| compound | space group | theory | computed electronic band gap [eV] |
|---|---|---|---|
| ordered LiCaSb<sub>0.75</sub>As<sub>0.25</sub> | Pm, No. 6 | r2SCAN+rVV10 | 1.12 |